cadmium telluride (P6_422)
functional: r²SCAN+rVV10
powder SHG coefficient: 0.00 pm/V
d_max for E(2ω) ∥ E(ω): 0.00 pm/V

HgBeSe2 (I-42d)
functional: DFT-r2SCAN
powder SHG coefficient: 40.8 pm/V
d_max for E(2ω) ∥ E(ω): 55.8 pm/V
nonlinear optical Miller delta δ_M: 0.125 pm/V

Zn2SnSe4 (I-4)
functional: DFT-r2SCAN
powder SHG coefficient: 43.9 pm/V
d_max for E(2ω) ∥ E(ω): 59.9 pm/V
nonlinear optical Miller delta δ_M: 0.180 pm/V

Zn2AlO2N (Cmc2_1)
functional: DFT-r2SCAN
powder SHG coefficient: 2.45 pm/V
d_max for E(2ω) ∥ E(ω): 5.72 pm/V
nonlinear optical Miller delta δ_M: 0.080 pm/V

cesium cadmium nitrite (R3)
functional: DFT-r2SCAN
powder SHG coefficient: 3.78 pm/V
d_max for E(2ω) ∥ E(ω): 6.23 pm/V
nonlinear optical Miller delta δ_M: 0.579 pm/V

TeO2 (Ima2)
functional: DFT-r2SCAN
powder SHG coefficient: 5.56 pm/V
d_max for E(2ω) ∥ E(ω): 10.0 pm/V
nonlinear optical Miller delta δ_M: 0.133 pm/V

barium indate (I-42m)
functional: DFT-r2SCAN
powder SHG coefficient: 7.57 pm/V
d_max for E(2ω) ∥ E(ω): 10.3 pm/V
nonlinear optical Miller delta δ_M: 0.245 pm/V

AsSeS (P2_1)
functional: DFT-r2SCAN
powder SHG coefficient: 13.9 pm/V
d_max for E(2ω) ∥ E(ω): 24.8 pm/V
nonlinear optical Miller delta δ_M: 0.074 pm/V

GaAlN2 (I-42d)
functional: DFT-r2SCAN
powder SHG coefficient: 1.98 pm/V
d_max for E(2ω) ∥ E(ω): 2.71 pm/V
nonlinear optical Miller delta δ_M: 0.036 pm/V

SnGe3S4 (Pm)
functional: DFT-r2SCAN
powder SHG coefficient: 32.4 pm/V
d_max for E(2ω) ∥ E(ω): 53.3 pm/V
nonlinear optical Miller delta δ_M: 0.030 pm/V

Y3BiO6 (Cmc21)
functional: DFT-r2SCAN
powder SHG coefficient: 13.3 pm/V
d_max for E(2ω) ∥ E(ω): 24.0 pm/V
nonlinear optical Miller delta δ_M: 0.250 pm/V

wurtz-stannite Ag2CdGeS4
functional: DFT-r2SCAN
powder SHG coefficient: 12.7 pm/V
d_max for E(2ω) ∥ E(ω): 29.6 pm/V
nonlinear optical Miller delta δ_M: 0.086 pm/V

gallium(III) sulfide (Cm)
functional: DFT-r2SCAN
powder SHG coefficient: 8.15 pm/V
d_max for E(2ω) ∥ E(ω): 13.6 pm/V
nonlinear optical Miller delta δ_M: 0.135 pm/V

tellurium disulfide (C2)
functional: DFT-r2SCAN
powder SHG coefficient: 105 pm/V
d_max for E(2ω) ∥ E(ω): 201 pm/V
nonlinear optical Miller delta δ_M: 0.209 pm/V

AgInGeS4 (I-4)
functional: DFT-r2SCAN
powder SHG coefficient: 21.0 pm/V
d_max for E(2ω) ∥ E(ω): 28.7 pm/V
nonlinear optical Miller delta δ_M: 0.196 pm/V

CdZnSe2 (Pmn2_1)
functional: DFT-r2SCAN
powder SHG coefficient: 13.4 pm/V
d_max for E(2ω) ∥ E(ω): 27.2 pm/V
nonlinear optical Miller delta δ_M: 0.086 pm/V

CaTi2O5 (C2)
functional: DFT-r2SCAN
powder SHG coefficient: 5.41 pm/V
d_max for E(2ω) ∥ E(ω): 11.4 pm/V
nonlinear optical Miller delta δ_M: 0.093 pm/V

KBrO3 (R3m)
functional: DFT-r2SCAN
powder SHG coefficient: 2.88 pm/V
d_max for E(2ω) ∥ E(ω): 3.71 pm/V
nonlinear optical Miller delta δ_M: 0.532 pm/V

Ca3Ga4O9 (Cmm2)
functional: DFT-r2SCAN
powder SHG coefficient: 0.41 pm/V
d_max for E(2ω) ∥ E(ω): 0.59 pm/V
nonlinear optical Miller delta δ_M: 0.035 pm/V

ZnInAlTe2Se2 (P1)
functional: DFT-r2SCAN
powder SHG coefficient: 41.4 pm/V
d_max for E(2ω) ∥ E(ω): 63.4 pm/V
nonlinear optical Miller delta δ_M: 0.164 pm/V

Ca2LaTaN4 (Pmn2_1)
functional: DFT-r2SCAN
powder SHG coefficient: 5.92 pm/V
d_max for E(2ω) ∥ E(ω): 12.5 pm/V
nonlinear optical Miller delta δ_M: 0.071 pm/V

Cu2ZnSiSe2S2 (C2)
functional: DFT-r2SCAN
powder SHG coefficient: 8.00 pm/V
d_max for E(2ω) ∥ E(ω): 10.9 pm/V
nonlinear optical Miller delta δ_M: 0.030 pm/V

huntite-type holmium aluminum borate
functional: DFT-r2SCAN
powder SHG coefficient: 1.22 pm/V
d_max for E(2ω) ∥ E(ω): 1.77 pm/V
nonlinear optical Miller delta δ_M: 0.136 pm/V

beryllium hydroxide (P2_12_12_1)
functional: DFT-r2SCAN
powder SHG coefficient: 0.34 pm/V
d_max for E(2ω) ∥ E(ω): 0.46 pm/V
nonlinear optical Miller delta δ_M: 0.122 pm/V

Ba2Lu2O5 (Ima2)
functional: DFT-r2SCAN
powder SHG coefficient: 1.69 pm/V
d_max for E(2ω) ∥ E(ω): 3.03 pm/V
nonlinear optical Miller delta δ_M: 0.078 pm/V

Ba4Nb2TeO12 (R3m)
functional: DFT-r2SCAN
powder SHG coefficient: 2.76 pm/V
d_max for E(2ω) ∥ E(ω): 3.58 pm/V
nonlinear optical Miller delta δ_M: 0.075 pm/V

Ba2MoO5 (Pna2_1)
functional: DFT-r2SCAN
powder SHG coefficient: 1.26 pm/V
d_max for E(2ω) ∥ E(ω): 2.11 pm/V
nonlinear optical Miller delta δ_M: 0.035 pm/V

CdBeSe2 (Pmc21)
functional: DFT-r2SCAN
powder SHG coefficient: 9.87 pm/V
d_max for E(2ω) ∥ E(ω): 20.3 pm/V
nonlinear optical Miller delta δ_M: 0.075 pm/V

Mg3InGaO6 (R3m)
functional: DFT-r2SCAN
powder SHG coefficient: 0.30 pm/V
d_max for E(2ω) ∥ E(ω): 0.67 pm/V
nonlinear optical Miller delta δ_M: 0.024 pm/V

CoSi3P3 (P2_1)
functional: DFT-r2SCAN
powder SHG coefficient: 28.7 pm/V
d_max for E(2ω) ∥ E(ω): 52.3 pm/V
nonlinear optical Miller delta δ_M: 0.008 pm/V

tribarium tungstate (P-1)
functional: DFT-r2SCAN
powder SHG coefficient: 0.00 pm/V
d_max for E(2ω) ∥ E(ω): 0.00 pm/V

La5InS8 (I-4)
functional: DFT-r2SCAN
powder SHG coefficient: 11.1 pm/V
d_max for E(2ω) ∥ E(ω): 15.1 pm/V
nonlinear optical Miller delta δ_M: 0.029 pm/V